Simulation summary

Q: What does r2SCAN give for FeLi6Cl8 Suzuki phase?
A: The volume is 17.9 Å³/atom.

Task: estimate the r²SCAN+U result for MnCoNd2O6 (P21/m).
Answer: density 7.12 g/cm³, energy above competing phases 26 meV/atom and states at Fermi level 0.10 per eV per atom